First-principles data

When Rb2CdSnCl6 (R-3) is calculated with r2SCAN meta-GGA, the average electron effective mass is 0.39 m_0.
When InGaAl4P2Sb4 (Cm) is calculated with optB86b-vdW (remark: doubtful), the average electron effective mass is 0.19 m_0.
We ran DFT-LDA on TiGe2O6 (C222, orthorhombic) and found that its average electron effective mass is 1.68 m_0.
When MgAg2SiSSe3 (Cm, monoclinic) is calculated with SCAN+rVV10, the average electron effective mass is 0.18 m_0.
We ran MVS on Sb2Te2O7 (C2/m, monoclinic) and found that its average electron effective mass is 0.78 m_0.
We ran mBEEF on LaLu2AlO6 (Pmn21, orthorhombic) and found that its average electron effective mass is 0.52 m_0.
We ran DFT (PBEsol) on HfZrPt2AlBi (I-4, tetragonal) and found that its average electron effective mass is 0.67 m_0.
When Hf2N2Se (Immm, orthorhombic) is calculated with DFT-LDA (remark: doubtful), the average electron effective mass is 0.40 m_0.
We ran MS1 on an ultrathin sheet of Tl2O2ClBr (Pmm2, orthorhombic) (layer number N = 1) and found that its average electron effective mass is 0.36 m_0.
When Cs2AgAs (Cmcm, orthorhombic) is calculated with DFT (PBEsol) (remark: doubtful), the average electron effective mass is 0.37 m_0.
When HfSnPtS2Se4 (Cm, monoclinic) is calculated with r2SCAN+D3(BJ) (remark: doubtful), the average electron effective mass is 1.12 m_0.
When CsY2TlSe4 (P-6m2, hexagonal) is calculated with r2SCAN meta-GGA, the average electron effective mass is 0.69 m_0.
When SrPb5Te6 (P-31m) is calculated with HSE06 hybrid DFT, the average electron effective mass is 0.18 m_0.
We ran r2SCAN meta-GGA on SnSi5N8 (F-43m, cubic) and found that its average electron effective mass is 0.46 m_0.
We ran rVV10 on an ultrathin sheet of ZrS2Br2 (P-1, triclinic) (4-layer stack) (remark: doubtful) and found that its average electron effective mass is 3.35 m_0.
When CaCdC4N4S4 (C2, monoclinic) is calculated with TASK (remark: doubtful), the average electron effective mass is 2.06 m_0.